Computed values

Compound, System, Method, Remark, Interatomic distance between bonded C and H atoms [Å], Minimum C–C bond length [Å], Longest C–C bond length [Å], Interatomic distance between bonded C and Zr atoms [Å], Height above the topmost non-hydrogen atom of the adsorbate-free surface [Å]
α-cristobalite SiO2 (101) with silanol number α_OH = 4.9 nm⁻² (single silanols), "C atom (in C7H12NOZr; bonded to H, 2 C and Zr; one of 5 alike) of the adsorbed product of the step O-Zr(C5H5)(NMe2)2* + H2O → O-Zr(C5H5)(NMe2)(OH)* + HNMe2 (earlier: ZrCp(NMe2)3 binds at O-H and loses NMe2 as HNMe2), coverage 0.61 per nm²", r²SCAN+rVV10, the product may have lower forms, 1.08, 1.41, 1.42, 2.53, 1.9